Computed values

Within r2SCAN+rVV10, the SnS-type GeSe monolayer (at +2% biaxial strain, uniform polarization reversal at fixed lattice, s is the path length over all atoms) (remark: not checked against measurements) is found to have a polar displacement of the metals along the armchair axis at s = 0.2 Å of 0.55 Å, a polar displacement of the metals along the armchair axis at s = 0.45 Å of 0.39 Å, a polar displacement of the metals along the armchair axis at s = 0.68 Å of 0.23 Å, a polar displacement of the metals along the armchair axis at s = 1.06 Å of 0.03 Å and a polar displacement of the metals along the armchair axis at s = 1.31 Å of 0.00 Å.